Si(100)-(2×1), with one Cl on each dimer atom, etch step (*Si)2(*SiCl)SiCl + HCl(g) → (*Si)2SiCl2 + *SiHCl (HCl breaking the Si-Si dimer bond; doped with P; P in place of a subsurface Si, two bonds from the site), 1.18 nm² cell
functional: HSE06-D3(BJ)//r²SCAN+rVV10
remark: a state is metallic, and so sensitive to the k-mesh; its electronic state is in doubt; its k-points omit Γ, so the gap may be too wide
calculated gap of the thin slab with its surface states (before the step): 0.00 eV
calculated gap of the thin slab with its surface states (at the transition state): 0.00 eV

(0001) face of beta-Si$_3$N$_4$ carrying 6.0 NH$_2$ and 6.0 NH groups per square nanometer, etch step (*N)2(*NH)Si(OH) + HF(g) + H2O(g) → (*N)2(*NH)SiF + H2O(g) + H2O(g) (HF replacing OH, with H2O as the proton's relay), computational cell spanning 1.50 nm² in the surface plane
functional: r²SCAN+rVV10
calculated gap of the thin slab with its surface states (before the step): 3.91 eV
calculated gap of the thin slab with its surface states (after the step, with any gaseous product gone): 3.85 eV

hydroxylated monoclinic ZrO2(-111), with 2.3 terminal OH, 2.3 bridging OH and 2.3 H2O per nm², reaction O-H* + HfCl4 → O-HfCl3* + HCl (first ligand exchange), calculated in a cell of 1.33 square nanometers
functional: r²SCAN+rVV10
calculated gap of the thin slab with its surface states (before the step): 4.48 eV
calculated gap of the thin slab with its surface states (at the transition state): 4.42 eV
calculated gap of the thin slab with its surface states (after the step, with any gaseous product gone): 4.44 eV

H-covered Ge(111) with one adatom bound to each topmost Ge, etch step (*Ge)3GeH + NH3(g) → (*Ge)2GeH(NH2) + *GeH (NH3 breaking the Ge-Ge back bond), computational cell spanning 1.25 nm² in the surface plane
functional: HSE06-D3(BJ)//r²SCAN+rVV10
remark: its k-points omit Γ, so the gap may be too wide
calculated gap of the thin slab with its surface states (before the step): 1.82 eV
highest occupied level of the slab (before the step, relative to vacuum): -4.86 eV
lowest unoccupied level of the slab (before the step, relative to vacuum): -3.04 eV
calculated gap of the thin slab with its surface states (at the transition state): 1.80 eV
calculated gap of the thin slab with its surface states (with the products adsorbed): 1.88 eV

Si$_{0.5}$Ge$_{0.5}$(100) with each Si–Ge dimer capped by OH at Si and H at Ge, alternating sides along the row, etch step (*Ge)(*GeH)(*Si)Si(OH) + HF(g) → (*Ge)(*Si)SiF(OH) + *GeH2 (HF breaking the Si-Ge dimer bond), Si site with initial bond lengths Si–O 1.66 Å, Si–Si 2.36 Å, Si–Ge 2.40 and 2.46 Å, cleavage of the 2.46 Å bond, 1.22 nm² surface cell
functional: HSE06-D3(BJ)//r²SCAN+rVV10
remark: its k-points omit Γ, so the gap may be too wide; one random arrangement of the alloy
calculated gap of the thin slab with its surface states (before the step): 1.89 eV
highest occupied level of the slab (before the step, relative to vacuum): -4.99 eV
lowest unoccupied level of the slab (before the step, relative to vacuum): -3.10 eV
calculated gap of the thin slab with its surface states (at the transition state): 1.87 eV
calculated gap of the thin slab with its surface states (with the products adsorbed): 1.96 eV

(10$\bar{1}$0) face of AlN with one F adsorbed on each topmost Al site and one H on each topmost N site, etch step *AlF + *N + HF(g) + H2O(g) → *AlF-F + *N-H + H2O(g) (HF splitting its H-F bond over AlF and N, with H2O as the proton's relay), computational cell spanning 0.93 nm² in the surface plane
functional: HSE06-D3(BJ)//r²SCAN+rVV10
calculated gap of the thin slab with its surface states (before the step): 6.05 eV
highest occupied level of the slab (before the step, relative to vacuum): -9.18 eV
lowest unoccupied level of the slab (before the step, relative to vacuum): -3.14 eV
calculated gap of the thin slab with its surface states (after the step, with any gaseous product gone): 6.03 eV
highest occupied level of the slab (after the step, with any gaseous product gone, relative to vacuum): -9.33 eV
lowest unoccupied level of the slab (after the step, with any gaseous product gone, relative to vacuum): -3.30 eV

α-cristobalite SiO2(101) with 4.9 single silanols per nm², etch step (*CH2)2(*O)SiF + HCl(g) → (*CH2)2SiClF + *OH (HCl breaking the Si-O back bond; CH2 in place of two of the site's O neighbours), 1.63 nm² cell
functional: HSE06-D3(BJ)//r²SCAN+rVV10
calculated gap of the thin slab with its surface states (before the step): 7.10 eV
highest occupied level of the slab (before the step, relative to vacuum): -8.38 eV
lowest unoccupied level of the slab (before the step, relative to vacuum): -1.28 eV
calculated gap of the thin slab with its surface states (with the products adsorbed): 7.39 eV